| crystal | space group | case | method | remark | result |
|---|---|---|---|---|---|
| Ca2Au2Mg3ZnGa2 | C2 | - | GGA-PBEsol | doubtful: the cell and its end members may not have kept one structure | ΔH_mix relative to CaAuZn2Ga (I4mm) and CaAuMg2Ga (I4mm) -18.66 meV per atom |
| (110) ScPtSn surface | F-43m | 6.7 Å slab | PET-OMat-S (machine-learned potential) | - | γ_surf 1.14 J/m^2 |
| (101) Nb2Co surface | I4/mcm | 7.7 Å slab | HSE | - | electronic density of states near the Fermi level (within about 0.2 eV) 0.728 states/eV per atom |
| (010) Ag2TlAsS4 surface | I222 | 16.9 Å slab | r²SCAN | doubtful: the cells may differ in a second way, such as a distortion that only some of them made, so their differences needn't come from the stated change | calculated energy band gap 1.19 eV |
| Zr5Ti3N8 | P2/m | neutral Ti-site vacancy (V_Ti) (site 1 of 3), vs. pure elements, 32 atoms/cell | HSE | doubtful: it includes the strain energy of another functional's geometry | defect formation energy 2.74 eV |
| Ca4InSnGe4 | P4/m | - | r²SCAN | - | calculated energy band gap 0.00 eV |
| CdIn2SnAs3P | Cm | - | PET-OMat-S (machine-learned potential) | - | formation energy -0.17 eV/atom |
| SrZnO2 | Pnma | (010) surface, 5.0 Å film | r²SCAN+D4 | - | valence band maximum below the vacuum level 4.09 eV |
| rock salt KCl | Fm-3m | neutral Cl-site vacancy (V_Cl), supercell size: 32 atoms | r²SCAN | - | cell spin magnetic moment 1.002 Bohr magnetons; largest local magnetic moment (spin contribution) 0.011 Bohr magnetons |
| Ca2Au3Sn2 | C2/m | neutral Ca-on-Sn antisite (Ca_Sn) (13-fold site), vs. pure elements, 42 atoms/cell | PET-OMAD-S (machine-learned potential) | - | defect formation energy -0.15 eV |
| Zn2Cu3NiSe8 | Imm2 | - | WC | doubtful: it includes the strain energy of another functional's geometry | ΔH_mix relative to Zn5NiSe8 (F-43m) and Cu5NiSe8 (F-43m) 4.520 meV per atom |
| Fe3Co2Pt4 | C2/m | - | r²SCAN | - | total magnetic moment per atom 1.59 μB/atom |
| Hf3ZrCN3 | Pm-3m | - | MS-B86bl | - | electronic density of states near the Fermi level (within about 0.4 eV) 0.278 states/eV per atom |
| PtIn2 | Fm-3m | Pd substituting for In, 1 in 16 | r²SCAN | - | a-axis lattice constant 6.384 Å; ⟨d_NN⟩ (dopant site, 4-fold coordination) 2.781 Å; volume change per atom -1.239 % |
| Sc2InN | Cmcm | - | HSEsol | - | electronic density of states near the Fermi level (within about 0.4 eV) 0.448 states/eV per atom |
| MgPd14In | P4/mmm | neutral O interstitial, 32-atom cell | GGA-PBEsol | - | electronic density of states near the Fermi level (within about 0.4 eV) 1.189 states/eV per atom |